DFT results

Formula  Symmetry  Method  Resistivity times mean free path, ρλ (in the basal plane) [10⁻¹⁶ Ω m²]  Resistivity times mean free path, ρλ (along c) [10⁻¹⁶ Ω m²]
Ag₃In  I4/mmm  r2SCAN  9.132  8.818